geikielite (MgTiO3) [R-3]; PBE+D3; elastic constant C33 265 GPa; elastic constant C44 80.5 GPa; elastic constant C66 92.6 GPa